Simulation summary

Formula, System, Functional, Effective coordination number of C, Mean bond length of C [Å]
C-doped antipolar Pbca Hf0.5Zr0.5O2 (3.12% of anion sites) with charge-compensating vacancies on 3.12% of the O sites, "zero stress, one Hf16Zr16C2O60 special quasirandom structure (SQS)", r²SCAN+rVV10, 3.9, 2.168